compound & space group & measured & functional & remark & ΔE$_f$ [eV/atom] \\
\hline
ordered Sn$_{0.25}$Si$_{0.75}$O$_2$ & No. 65 & - & SevenNet-0+D3(BJ) (machine-learned potential) & - & -2.42 \\
SnGe3Se4 & Pm & - & DFT (LDA) & - & -0.27 \\
CaCoMnO4 & Pnma & - & PBE+U & - & -2.15 \\
SrCa$_6$Ge & No. 123 & - & SevenNet-0 (machine-learned potential) & - & -0.12 \\
Ge$_3$N$_4$ (germanium nitride) & No. 220 & Ge3N4 (phase not stated): formation enthalpy = -61.9 kJ/mol (298 K) & DFT (PBE) & doubtful: it includes the strain energy of another functional's geometry & 0.10 \\
ordered Ta$_{0.5}$Nb$_{0.5}$Co$_3$ & No. 123 & - & DFT (PBEsol) & doubtful: it includes the strain energy of another functional's geometry & -0.20 \\
AlBAs2 & C2/m & - & rVV10 & - & 0.01 \\
TiNb4CN4 & C2/m & - & PET-OMat-S (machine-learned potential) & - & -1.04 \\